DFT results

Hf$_{5}$GaSb$_{3}$ [P6$_{3}$/mcm], V$_\text{Ga}^{0}$ center, Ga-rich limit by DFT (r2SCAN) -> formation energy 1.50 eV
Sr$_{3}$Ga$_{2}$O$_{6}$ [I4/mmm], Ga$_\text{i}$ center, optimal growth conditions for forming the defect by r²SCAN with HSE06 band edges (remark: further charges may be stable) -> E$_{form}$ at the VBM (q = +3) -3.12 eV, E$_{form}$ at the VBM (q = +1) 1.95 eV
Gd$_{2}$Mo$_{3}$O$_{12}$ (gadolinium molybdate) [Pba2], V$_\text{O}^{0}$ center, O-rich growth conditions, 4c site at fractional coordinates (0.16, 0.16, 0.43) by DFT (r2SCAN) -> formation energy 5.11 eV
Zr$_{4}$NbC$_{5}$ [I4/mmm], (110) facet, terminated by Zr$_{4}$NbC$_{5}$ over Zr$_{4}$NbC$_{5}$ by DFT (r2SCAN) -> mean in-plane tensile surface stress 2.7 N/m
Sr$_{3}$GaN$_{3}$ [P6$_{3}$/m], Sr$_\text{Ga}$ center by r²SCAN with HSE06 band edges -> full width at half maximum of the emission band at 300 K for hole capture at charge -1 0.33 eV
Cs$_{2}$NaC$_{6}$N$_{9}$ [P6$_{3}$/m], (10-10) facet, terminated by N over Cs$_{2}$C$_{2}$N$_{2}$ by DFT (r2SCAN) -> occupied surface-state energy relative to the VBM 0.20 eV, mean in-plane tensile surface stress 0.0 N/m
PtF4 [Fdd2], F vacancy, site 16b at 0.12 0.09 0.78 by r²SCAN with HSE06 band edges (remark: further charges may be stable) -> number of unpaired electrons (q = 0) 1, number of unpaired electrons (q = -1) 0.00
MoTe$_{1.5}$S$_{0.5}$ [P6$_{3}$/mmc], randomly mixed alloy by hybrid DFT (HSE06) -> energy separation between the VBM and the lowest conduction band at the K point 1.55 eV
Y$_{2}$CdCl$_{8}$ [C2/m] by r²SCAN+rVV10 -> monolayer thickness t (top to bottom atomic plane) 3.90 Å, stacking period per layer in the parent crystal 5.98 Å, closest atomic contact between neighboring layers 3.58 Å
Sr$_{3}$HfTi$_{2}$O$_{9}$ [P-3m1], (10-12) facet, terminated by a half layer of O over Sr$_{3}$HfTi$_{2}$O$_{3}$, from the bulk band edges by hybrid DFT (HSE06) -> valence band maximum below the vacuum level 7.08 eV
Ca$_{3}$Cu$_{2}$O$_{4}$Br$_{2}$ [I4/mmm] by r²SCAN+rVV10 -> monolayer thickness t (top to bottom atomic plane) 9.06 Å, single-layer strain on separation from the parent crystal -0.2 %, stacking period per layer in the parent crystal 11.71 Å, closest atomic contact between neighboring layers 3.83 Å
PdO2 [Pnnm], (100) surface, ending in O over Pd by DFT (r2SCAN) -> mean in-plane tensile surface stress 1.2 N/m